Calculations on Nb1 S1 Ta1 (space group P4mm) (superlattice with a 1 + 1 repeat) with r²SCAN yield a mean density of states in a window of roughly ±0.4 eV centred on E_F of 0.503 states/eV per atom.
With GGA-PBEsol, we obtain for Au2 In3 (space group P-3m1) a mean density of states in a window of roughly ±0.4 eV centred on E_F of 0.358 states/eV per atom.
With TASK, we obtain for Al1 Ga1 Nb2 Ta2 (space group P-6m2) (superlattice with a 1 + 1 repeat) a mean density of states in a window of roughly ±0.4 eV centred on E_F of 0.619 states/eV per atom.
With optB88-vdW, we obtain for As2 Cu1 Zr2 (space group P6_3/mmc) a mean density of states in a window of roughly ±0.4 eV centred on E_F of 0.520 states/eV per atom.
Calculations on Se1 Te1 Zr2 (space group Pmc2_1) (superlattice with a 1 + 1 repeat) with LAK yield a mean density of states in a window of roughly ±0.4 eV centred on E_F of 0.375 states/eV per atom.
Calculations on Y2RuZnB (space group P4/mmm) with r2SCAN-L yield a mean density of states in a window of roughly ±0.4 eV centred on E_F of 0.553 states/eV per atom.
Calculations on Al1 Mg1 Pt1 (space group P6_3/mmc) with revTPSS yield a mean density of states in a window of roughly ±0.4 eV centred on E_F of 0.306 states/eV per atom.
With HSE, we obtain for UCo2Ni2Sn (space group Imm2) (1 + 1 superlattice) a mean density of states in a window of roughly ±0.4 eV centred on E_F of 0.784 states/eV per atom.
With LDA, we obtain for Rh4 Y3 Zr1 (space group P4/mmm) a mean density of states in a window of roughly ±0.4 eV centred on E_F of 0.577 states/eV per atom.
Calculations on CdHgSn2Se2 (space group Pccm) (1 + 1 superlattice) with LDA (remark: doubtful) yield a mean density of states in a window of roughly ±0.4 eV centred on E_F of 0.186 states/eV per atom.
Calculations on Ag1 Rh2 (space group P-3m1) with r²SCAN yield a mean density of states in a window of roughly ±0.4 eV centred on E_F of 1.217 states/eV per atom, an isotropic shear modulus μ (Hill approximation) of 82.00 GPa, a Hill-averaged Young's modulus of 215.8 GPa, a single-crystal elastic constant C11 of 365.0 GPa, a single-crystal elastic constant C12 of 138.6 GPa and a single-crystal elastic constant C13 of 113.0 GPa.
With GGA-PBEsol, we obtain for AlYAg2 (space group Fm-3m) a mean density of states in a window of roughly ±0.4 eV centred on E_F of 0.402 states/eV per atom.
Calculations on ZrRhPdAg (space group Pmmm) with WC yield a mean density of states in a window of roughly ±0.4 eV centred on E_F of 0.335 states/eV per atom.
Calculations on fluorite-type CuAl2 (space group Fm-3m) with LDA yield a mean density of states in a window of roughly ±0.4 eV centred on E_F of 0.276 states/eV per atom.
With r²SCAN, we obtain for Ag1 Al2 La1 Pd1 Pt1 (space group P2/m) (superlattice with a 1 + 1 repeat) a mean density of states in a window of roughly ±0.4 eV centred on E_F of 0.484 states/eV per atom.
Calculations on Cu4 In2 Mn1 Zn1 (space group P4/mmm) with AM05 yield a mean density of states in a window of roughly ±0.4 eV centred on E_F of 0.367 states/eV per atom, a spin polarization around the Fermi energy of -23.26 % and a largest local spin magnetic moment μ_spin of 3.398 μB.